Calculated properties

According to LDA, TiTaSiGe [Pmm2] (+1% uniaxial strain along [010]) has a density of states within about 0.2 eV of the Fermi energy of 0.542 states/eV per atom.
At the LDA level, TaMoN [P4/nmm, tetragonal] shows a density of states within about 0.2 eV of the Fermi energy of 0.264 states/eV per atom.
At the PBE level, PdAg3Cu2Sn2 [Pm, monoclinic] (+1% biaxial strain in the (100) plane) shows a density of states within about 0.2 eV of the Fermi energy of 0.318 states/eV per atom.
At the RPBE level, HfSnS4 [P-4m2] shows a density of states within about 0.2 eV of the Fermi energy of 0.087 states/eV per atom.
At the PBE level, LaRuSi [P4/nmm, tetragonal] (-4.5% biaxial strain in the (001) plane) shows a density of states within about 0.2 eV of the Fermi energy of 0.870 states/eV per atom, an E_strain of 55.09 meV per atom and a ⟨σ_∥⟩ (tension positive) of -7.755 GPa.
At the PBE level, MoWCO [P3m1] shows a density of states within about 0.2 eV of the Fermi energy of 0.392 states/eV per atom, an average band velocity magnitude at E_F of 2.924 10⁵ m/s, a G_Hill of 75.79 GPa, a Young's modulus (Voigt–Reuss–Hill average) of 206.1 GPa, a stiffness matrix element C11 of 353.4 GPa and a stiffness matrix element C12 of 150.3 GPa.
According to LDA, Ga3AsSb2 [P3m1, trigonal] (+1.2% uniaxial strain along [1-100]) has a density of states within about 0.2 eV of the Fermi energy of 0.031 states/eV per atom, an E_strain of 1.042 meV per atom and an axial stress under uniaxial loading (tensile positive) of 1.075 GPa.
According to LDA, CoFe [Cmmm, orthorhombic] (+2.25% uniaxial strain along [001]) has a density of states within about 0.2 eV of the Fermi energy of 0.966 states/eV per atom, an average band velocity magnitude at E_F of 3.376 10⁵ m/s, a spin polarisation in the vicinity of the Fermi level of -63.94 %, a highest spin moment of any atom of 2.547 Bohr magnetons, an E_strain of 4.677 meV per atom and an axial stress under uniaxial loading (tensile positive) of 6.308 GPa. As measured, unstrained CoFe (Pm-3m) has an ordered moment of 2.9 μB (for Fe).